Calculated properties

With r²SCAN, we obtain for the Np-Ni-Ga compound NpNiGa5 [P4/mmm] a total magnetic moment per atom of 0.00 μB per atom. With r²SCAN, we obtain for the V-Ga-Bi compound V6GaBi [Pm-3] a maximum local magnetic moment of 1.37 μ_B, a volume magnetization μ0M of 0.00 T, an absolute spin polarisation at the Fermi level of 0.00 % and an E(lowest non-FM order) − E(FM) of -29 meV per magnetic atom. Calculations on NdRh2P [Cmcm] with r²SCAN yield a K0 of 158 GPa. With r²SCAN, we obtain for the uranium nickel boride UNiB4 [I4/mmm] a volume of 10.0 Å^3/atom. Calculations on La2Sn2O7 [Fd-3m] with HSE yield a calculated energy band gap of 4.48 eV. Measurements on it find a band gap of 4.5 eV (pyrochlore). Calculations on Sr7ZnTa32O88 [P312] with r²SCAN yield a volume of 13.0 Å^3/atom. Calculations on the calcium tin nitride Ca3SnN [Pm-3m] with r²SCAN yield a ΔHf of -0.95 eV atom⁻¹. Calculations on a (1 1 0)-oriented surface of gallium arsenide GaAs with r²SCAN yield an IP of 5.15 eV. In the lab, the (110) surface of GaAs (F-43m) shows an ionisation energy of 5.49 eV ((110) face, photothreshold).